PBE0-D3(BJ)/SMD//B3LYP-D4 run on the aqueous cleavage of the Si-Ge bond of SiH2(OH)-GeH3 (a cluster model of SiGe) by acid hydrolysis with H3O⁺, 3 further explicit waters, etchant at 1 mol/L, direct path with no adduct (remark: this method missed its lab check; probably too high, as the hydronium must stay beside the bond; ωB97M-V's barriers for Ge and SiGe are far above those from measured etch rates) finished: ΔG‡(25 °C, largest rise from reactants or any earlier minimum) = 130.6 kJ/mol, log₁₀(k_TST/s⁻¹) per bond (25 °C, [etchant] = 1 M) = -10.1
r2SCAN with HSE06 band edges run on ferroelectric LiNbO3 (No. 161), W in an interstitial position (W_i), dopant-favourable growth limit, μ_W − μ_W(elemental) = 0 eV (remark: a lower state may be missing; the guest may have taken a host atom's site; not checked against measurements) finished: charge-state 0 formation energy (E_F at the VB maximum) = 2.91 eV